Calculated properties

When an O atom (neighbours Ga at 1.85 Å (which has 4 O), Zn at 1.89 Å (3 O), Zn at 1.98 Å (4 O); 3.93 Å from the defect) at an O vacancy (charge +2; the missing O was bonded to 2 Ga and 1 Zn; nearest metals Zn at 1.8 Å, Ga at 2.2 Å, Ga at 2.3 Å, Zn at 2.9 Å and Zn at 3.4 Å) in a-InGaZnO4 is calculated with r2SCAN (remark: such values missed their lab check; a learned potential made the glass), the ¹⁷O quadrupole coupling constant (C_Q) is 5.23 MHz and the EFG asymmetry parameter η is 0.24.